tetragonal zircon BiVO4 (#141), ε_[100] = -0.8%, uniaxial
functional: PBE0
calculated smallest direct gap: 4.556 eV
energy relative to the unstrained cell: 0.488 meV/atom
uniaxial stress, positive in tension: -1.390 GPa

BaScF5 (P4/mmm)
functional: GW (G0W0@PBE)
calculated smallest direct gap: 9.166 eV